With transition-state theory on r2SCAN+rVV10, we obtain for the reaction [C4H9S]* + MoCl5 → Cl* + [C4H9S]MoCl4 at a full inhibitor layer of butanethiol (bound by BuSH → C4H9S* + H*; 3.6 per nm²) on bare CoSi2(111) slab with a Si-Co-Si top trilayer (1.10 nm² cell, gas at 10 Pa) (remark: not checked against measurements; each molecule is taken to wait as the bound ion; the adsorbed precursor is ionized, so this holds only at about one per cell; with estimated vibrations) a Arrhenius activation energy of the reaction from the adsorbed state (400 °C) of 1.76 eV, a log10 of the prefactor of the reaction from the adsorbed state in s⁻¹ (400 °C) of 11.2 and a log10 of the rate constant of the reaction from the adsorbed state in s⁻¹ (400 °C) of -2.0.

With transition-state theory on rev-vdW-DF2//r2SCAN+rVV10, we obtain for the reaction HfCp(NMe2)3 → Hf(C5H5)(NMe2)2* + NMe2* (HfCp(NMe2)3 = (cyclopentadienyl)tris(dimethylamido)hafnium) on (0001) surface of ruthenium with all fcc hollow sites occupied by hydrogen atoms (1.01 nm² cell, gas at 10 Pa) (remark: this method missed its lab check on sticking probabilities; a lower, reacted state exists; an approximate top, which may be no true saddle; another reaction may be faster; crowded by its periodic images; with estimated vibrations) a log10 of the rate constant of the reaction from the adsorbed state in s⁻¹ (250 °C) of -1.0.

With transition-state theory on optB88-vdW//r2SCAN+rVV10, we obtain for the reaction [C6H5N]H* + MoO2Cl2 → [C6H5N]MoO2Cl* + HCl at a full inhibitor layer of aniline (bound by aniline → C6H6N* + H*; 1.7 per nm²), less one molecule per cell, on bare noncrystalline HfO2 (1.19 nm² cell, gas at 10 Pa) (remark: not checked against measurements; one patch of a glass that a learned potential made; the reference layer relaxed to a lower form; with estimated vibrations) a log10 of the net rate per site in s⁻¹, ignoring competing reactions (250 °C) of 4.2, a log10 of the net rate per site in s⁻¹, ignoring competing reactions (400 °C) of 4.2 and a log10 of the net rate per site in s⁻¹, ignoring competing reactions (550 °C) of 4.1.

With optB88-vdW//r2SCAN+rVV10, we obtain for the reaction N-H* + Ru(tmm)(CO)3 → N-Ru(CO)3(tmm·H)* (Ru(tmm)(CO)3 = tricarbonyl(trimethylenemethane)ruthenium) on α-cristobalite SiO2(101) slab terminated with NH2 at 4.9 groups/nm² (1.63 nm² cell) (remark: not checked against measurements; the slab has a lower form; the surface is metastable, as it has a lower form) a reaction energy (from the separated reactants to the adsorbed products) of -0.40 eV.

With transition-state theory on optB88-vdW//r2SCAN+rVV10, we obtain for the reaction Mo(CO)6 → Mo(CO)5* + CO* at a full inhibitor layer of (dimethylamino)trimethylsilane (bound by SiMe3(NMe2) → SiC5H14N* + ½ H2; 2.0 per nm²) on pristine Mo(110) (1.54 nm² cell, gas at 10 Pa) (remark: not checked against measurements; from a constrained structure, not a true saddle; its electronic state is in doubt; the inhibitors move aside, over an unknown barrier; the rate leaves out the wait in a deeper state, so may be far too fast; the top may be a constrained point on the way into the layer; with estimated vibrations) a log10 of the net rate per site in s⁻¹, ignoring competing reactions (150 °C) of -7.0, a log10 of the net rate per site in s⁻¹, ignoring competing reactions (250 °C) of -6.3 and a log10 of the net rate per site in s⁻¹, ignoring competing reactions (350 °C) of -5.8.

With transition-state theory on rev-vdW-DF2//r2SCAN+rVV10, we obtain for the reaction Ru(PhEt)* + H2 → RuH(PhEt)* + H* (with that H on an atom that held the fragment) on amorphous WO3 with 4.1 OH per nm² (a model of tungsten's native oxide), carrying the product of Ru(PhEt)(Et-chd) → Ru(PhEt)* + Et-chd (1.46 nm² cell, gas at 10 Pa) (remark: not checked against measurements; a lower path may exist; its electronic state is in doubt; one patch of a glass that a learned potential made; the precursor's own reaction is doubtful) a Arrhenius activation energy of the reaction from the adsorbed state (250 °C) of 0.46 eV, a log10 of the rate constant of the reaction from the adsorbed state in s⁻¹ (250 °C) of 7.8 and a log10 of the forward rate per site in s⁻¹, ignoring the reverse reaction (250 °C) of -0.1.

Calculations on the reaction MoCl5 → MoCl3* + Cl* + Cl* (in which further bonds part too) on hydroxylated w-ZnO(0001) with 5.6 bridging OH nm⁻² (1.08 nm² cell) with rev-vdW-DF2//r2SCAN+rVV10 (remark: r2SCAN+rVV10 missed its lab check on barriers; a lower path may exist; other bonds change too; the polar slab has an unscreened field) yield a transition-state energy (relative to the separated reactants) of -3.77 eV.

With RPBE//r2SCAN+rVV10, we obtain for the reaction Ru(EtCp)(NC4H4) → Ru(EtCp)* + NC4H4* (Ru(EtCp)(NC4H4) = (ethylcyclopentadienyl)(pyrrolyl)ruthenium) on bare TiN(100) slab (1.16 nm² cell) (remark: r2SCAN+rVV10 missed its lab check on barriers; a higher saddle may lie on the way; a lower, reacted state exists; an approximate top, which may be no true saddle) an activation barrier (from the adsorbed state) of 1.42 eV.

Calculations on the initial uptake of tetraisopropoxohafnium with no inhibitor on bare Pt(111) surface relative to amorphous SiO2 with 4.1 OH nm⁻² (precursor at 10 Pa) with transition-state theory on rev-vdW-DF2//r2SCAN+rVV10 (no better than guessing on published processes) (remark: this method missed its lab check on sticking probabilities; first steps on ideal surfaces, not a film's selectivity; one patch of a glass that a learned potential made; the slab has a lower form; this approach missed its lab check on selectivity; uptake on Pt(111) may be too high) yield a log10 of the uptake rate on Pt(111) over that on SiO2 (150 °C) of 0.0, a log10 of the uptake rate on Pt(111) over that on SiO2 (250 °C) of 0.0 and a log10 of the uptake rate on Pt(111) over that on SiO2 (350 °C) of 0.2.

Calculations on the reaction [C6H7N]* + Ru(tmm)(CO)3 → [C6H7N]Ru(tmm)(CO)2* + CO (Ru(tmm)(CO)3 = tricarbonyl(trimethylenemethane)ruthenium) at a full inhibitor layer of aniline (bound by aniline → aniline*; 1.8 per nm²) on bare Pt(111) (1.67 nm² cell, gas at 10 Pa) with transition-state theory on r2SCAN+rVV10 (remark: not checked against measurements; a spectator ligand has slipped on or left its metal; an unconfirmed saddle; the product can fall back, so it assumes a further step that takes 1 s; the separated products may be too high; with estimated vibrations) yield a log10 of the net rate per site in s⁻¹, ignoring competing reactions (150 °C) of 2.6, a log10 of the net rate per site in s⁻¹, ignoring competing reactions (250 °C) of 1.5 and a log10 of the net rate per site in s⁻¹, ignoring competing reactions (350 °C) of -0.9.

With transition-state theory on rev-vdW-DF2//r2SCAN+rVV10, we obtain for the reaction aniline → NHPh* + H* (by N-H scission, on the surface's metal atoms) on bare cubic TaN(100), distorted (1.54 nm² cell, gas at 10 Pa) (remark: this method missed its lab check on sticking probabilities; a structure isn't fully relaxed; assumes that the H is carried off; its electronic state is in doubt; the ideal slab's distortion is peculiar to this cell; with estimated vibrations) a log10 of the net rate per site in s⁻¹, ignoring competing reactions (150 °C) of -2.2, a log10 of the net rate per site in s⁻¹, ignoring competing reactions (250 °C) of 1.0, a log10 of the net rate per site in s⁻¹, ignoring competing reactions (350 °C) of 3.1 and a log10 of the net rate per site in s⁻¹, ignoring competing reactions (450 °C) of 4.0.

With r2SCAN+rVV10, we obtain for (1,3-cyclohexadiene)(methylcyclopentadienyl)iridium adsorbed on pristine Cu(111) (0.88 nm² cell) a change in the cell's dipole moment on adsorption (positive if its positive end points outward) of 0.46 e Å, a change in work function on adsorption of -0.93 eV, a zero-point correction to the adsorption energy of -0.02 eV and a harmonic entropy of adsorption (250 °C, 1 bar) of -179 J/(mol K).

Calculations on MoO2Cl2 adsorbed on a full inhibitor layer of aniline (bound by aniline → C6H6N* + ½ H2; 2.7 per nm²) on pristine W(110) (1.48 nm² cell, gas at 10 Pa) with transition-state theory on r2SCAN+rVV10 (remark: not checked against measurements; with estimated vibrations) yield a log10 of the equilibrium fractional coverage by the intact molecule, ignoring reactions (400 °C) of 0.0.

With transition-state theory on rev-vdW-DF2//r2SCAN+rVV10, we obtain for the reaction O-H* + Ru(tmm)(CO)3 → O-Ru(CO)3(tmm·H)* (Ru(tmm)(CO)3 = tricarbonyl(trimethylenemethane)ruthenium) at a full inhibitor layer of aniline (bound by aniline + OH* → C6H6N* + H2O; 4.3 per nm²) on a-InGaZnO4 (6.9 OH/nm²) (1.16 nm² cell, gas at 10 Pa) (remark: not checked against measurements; from a constrained structure, not a true saddle; one patch of a glass that a learned potential made; the final products' energy is unknown; the slab has a lower form; with estimated vibrations) a log10 of the net rate per site in s⁻¹, ignoring competing reactions (150 °C) of -39.7, a log10 of the net rate per site in s⁻¹, ignoring competing reactions (250 °C) of -32.3 and a log10 of the net rate per site in s⁻¹, ignoring competing reactions (350 °C) of -27.2.

Calculations on the reaction C4H7O* + H2O → butanal + OH* at a full inhibitor layer of butanal (bound by butanal → C4H7O* + ½ H2; 6.1 per nm²) on pristine Co(0001) (1.47 nm² cell) with r2SCAN+rVV10 (remark: this method missed its lab check on layers' densities and losses; a higher saddle may lie on the way) yield a transition-state energy (relative to the separated reactants) of 1.26 eV and a largest barrier from a minimum on the path itself of 1.01 eV.

With transition-state theory on HSE06-D3(BJ)//r2SCAN+rVV10, we obtain for MoCl5 adsorbed on β-Si3N4(0001) functionalized with Si-H (6.0 nm⁻²) and NH (6.0 nm⁻²) (1.50 nm² cell, gas at 10 Pa) (remark: not checked against measurements; includes a rearrangement of the surface; the adsorbed molecule has a nearly broken bond) a log10 of the equilibrium fractional coverage by the intact molecule, ignoring reactions (250 °C) of 0.0.

With transition-state theory on optB88-vdW//r2SCAN+rVV10, we obtain for the reaction [C4H9S]* + MoCl5 → Cl* + [C4H9S]MoCl4 at a full inhibitor layer of butanethiol (bound by BuSH → C4H9S* + ½ H2; 6.5 per nm²) on bare NiAl(110) slab (0.92 nm² cell, gas at 10 Pa) (remark: not checked against measurements; an inhibitor lifts off the surface, over an unknown barrier; from a constrained structure, not a true saddle; includes a rearrangement of the surface; the top is only an upper limit; the top may be a constrained point on the way into the layer; with estimated vibrations) a log10 of the reaction probability per collision (400 °C) of -12.8.

With r2SCAN+rVV10, we obtain for the reaction O-[C5H10F3Si]* + MoCl5 → O-MoCl4* + [C5H10F3Si]Cl at a full inhibitor layer of (dimethylamino)dimethyl(3,3,3-trifluoropropyl)silane (bound by SiMe2(C2H4CF3)(NMe2) + H* → SiC5H10F3* + C2H7N; 1.8 per nm²) on a-Al2O3 (7.2 OH/nm²) (1.11 nm² cell) (remark: not checked against measurements; a higher saddle may lie on the way; an unconfirmed saddle; one patch of a glass that a learned potential made; other bonds change too; the slab has a lower form) a transition-state energy (relative to the separated reactants) of 0.44 eV and an activation barrier (from the adsorbed state) of 1.30 eV.

Calculations on tetrakis(dimethylamido)hafnium adsorbed on a full inhibitor layer of butylphosphonic acid (bound by BuPO3H2 → PC4H10O3* + H*; 2.8 per nm²), less one molecule per cell, on (0001) surface of wurtzite CoO bearing 5.7 bridging OH groups per square nanometre, representing cobalt native oxide (1.40 nm² cell, gas at 10 Pa) with transition-state theory on r2SCAN+rVV10 (remark: not checked against measurements; with estimated vibrations) yield a log10 of the equilibrium fractional coverage by the intact molecule, ignoring reactions (250 °C) of -8.3.

With transition-state theory on optB88-vdW//r2SCAN+rVV10, we obtain for the reaction Ru(EtCp)2 → Ru(EtCp)* + EtCp* (Ru(EtCp)2 = bis(ethylcyclopentadienyl)ruthenium) on pristine Ir(111) (1.02 nm² cell, gas at 10 Pa) (remark: r2SCAN+rVV10 missed its lab check on sticking probabilities; a higher saddle may lie on the way; crowded by its periodic images; the adsorbed molecule has a nearly broken bond) a log10 of the net rate per site in s⁻¹, ignoring competing reactions (150 °C) of 4.2, a log10 of the net rate per site in s⁻¹, ignoring competing reactions (250 °C) of 4.0, a log10 of the net rate per site in s⁻¹, ignoring competing reactions (350 °C) of 3.8 and a log10 of the net rate per site in s⁻¹, ignoring competing reactions (450 °C) of 3.5.

With rev-vdW-DF2//r2SCAN+rVV10, we obtain for the reaction O-H* + Hf(NMe2)4 → O-Hf(NMe2)3* + HNMe2 (Hf(NMe2)4 = tetrakis(dimethylamido)hafnium) at a full inhibitor layer of aniline (bound by aniline + OH* → C6H6N* + H2O; 3.3 per nm²) on hydroxylated hexagonal La2O3(0001) slab with a surface OH concentration of 10.0 nm⁻² (1.20 nm² cell) (remark: not checked against measurements; a product has no bond to the surface, and might desorb; a surface atom is drawn up, over an unknown barrier; the slab has a lower form; the surface has many forms, and lower ones may exist) a reaction energy (from the separated reactants to the adsorbed products) of 1.34 eV.

Calculations on H2 adsorbed on Si(100)-(2×1), with one H on each dimer atom, carrying the product of Ru(chd)(CO)3 → Ru(chd)(CO)2* + CO (1.18 nm² cell, gas at 10 Pa) with transition-state theory on r2SCAN+rVV10 (remark: not checked against measurements) yield a log10 of the equilibrium fractional coverage by the intact molecule, ignoring reactions (250 °C) of -7.5.

With transition-state theory on r2SCAN+rVV10 (no better than guessing on published processes), we obtain for the initial uptake of methoxo(methyl)bis(methylcyclopentadienyl)hafnium with no inhibitor on bare copper (111) vs. F-terminated amorphous HfO2 (6.7 F per nm²) (precursor at 10 Pa) (remark: this method missed its lab check on sticking probabilities; first steps on ideal surfaces, not a film's selectivity; one patch of a glass that a learned potential made; the limits are for a further step that takes 1 s or no time; the slab has a lower form; this approach missed its lab check on selectivity; uptake on Cu(111) may be too high; uptake on fluorinated HfO2 is rough) a lower limit of log10 of the uptake rate on Cu(111) over that on fluorinated HfO2 (150 °C) of -5.3, a lower limit of log10 of the uptake rate on Cu(111) over that on fluorinated HfO2 (250 °C) of -5.9, a lower limit of log10 of the uptake rate on Cu(111) over that on fluorinated HfO2 (350 °C) of -6.0, a upper limit of log10 of the uptake rate on Cu(111) over that on fluorinated HfO2 (150 °C) of -0.1, a upper limit of log10 of the uptake rate on Cu(111) over that on fluorinated HfO2 (250 °C) of 6.1 and a upper limit of log10 of the uptake rate on Cu(111) over that on fluorinated HfO2 (350 °C) of 7.3.

Calculations on MoO2Cl2 adsorbed on Ge(100)-(2×1) with H-Ge-Ge-H surface dimers (one H per dimer atom) (1.28 nm² cell) with transition-state theory on optB88-vdW//r2SCAN+rVV10 (remark: not checked against measurements) yield a Arrhenius activation energy of molecular desorption (250 °C) of 0.42 eV, a log10 of the rate constant of molecular desorption in s⁻¹ (150 °C) of 11.4, a log10 of the rate constant of molecular desorption in s⁻¹ (250 °C) of 12.4 and a log10 of the rate constant of molecular desorption in s⁻¹ (350 °C) of 13.0.

Calculations on the reaction MoCl5 → MoCl4* + Cl* at a full inhibitor layer of (dimethylamino)trimethylsilane (bound by SiMe3(NMe2) + H* → SiC3H9* + C2H7N; 2.7 per nm²) on amorphous MoO3 with 4.1 OH/nm² (model of the native oxide on Mo) (1.46 nm² cell, gas at 10 Pa) with transition-state theory on r2SCAN+rVV10 (remark: not checked against measurements; a product has no bond to the surface, and might desorb; an electron may have moved between the precursor and the surface; from a constrained structure, not a true saddle; its electronic state is in doubt; may be too low, as electrons probably enter the slab's coarsely sampled conduction band; one patch of a glass that a learned potential made; the product can fall back, so it assumes a further step that takes 1 s; with estimated vibrations) yield a log10 of the net rate per site in s⁻¹, ignoring competing reactions (250 °C) of -6.0, a log10 of the net rate per site in s⁻¹, ignoring competing reactions (400 °C) of -7.6 and a log10 of the net rate per site in s⁻¹, ignoring competing reactions (550 °C) of -8.7.

Calculations on H2 adsorbed on product state of O-H* + RuCp2 → O-Ru(C5H5)* + CpH on amorphous Ta2O5 with 4.7 OH per nm² (1.27 nm² cell, gas at 10 Pa) with transition-state theory on optB88-vdW//r2SCAN+rVV10 (remark: not checked against measurements; a bond of the adsorbed molecule is much longer than in the gas; one patch of a glass that a learned potential made; the reference surface relaxed to a lower form; the slab has a lower form) yield a log10 of the equilibrium fractional coverage by the intact molecule, ignoring reactions (250 °C) of -7.5.

Calculations on the reaction Ru(dmpd)* + H2 → RuH* + Hdmpd on hydroxylated monoclinic ZrO2(-111), with 4.5 bridging OH per nm², carrying the product of O-H* + Ru(dmpd)2 → O-Ru(dmpd)* + Hdmpd (1.33 nm² cell) with optB88-vdW//r2SCAN+rVV10 (remark: not checked against measurements; a structure isn't fully relaxed; the precursor's own reaction is doubtful) yield a reaction energy (from the separated reactants to the separated products) of 3.27 eV and a desorption energy of the gaseous product of 3.04 eV.

With transition-state theory on optB88-vdW//r2SCAN+rVV10 (no better than guessing on published processes), we obtain for the initial uptake of Mo(CO)6 with no inhibitor on bare WC(0001), ending in W versus amorphous SiO2 with 4.1 OH per nm² (precursor at 10 Pa) (remark: r2SCAN+rVV10 missed its lab check on sticking probabilities; first steps on ideal surfaces, not a film's selectivity; one patch of a glass that a learned potential made; the slab has a lower form; this approach missed its lab check on selectivity; uptake on WC(0001) may be too high) a log10 of the uptake rate on WC(0001) over that on SiO2 (150 °C) of 7.1, a log10 of the uptake rate on WC(0001) over that on SiO2 (250 °C) of 6.6 and a log10 of the uptake rate on WC(0001) over that on SiO2 (350 °C) of 6.2.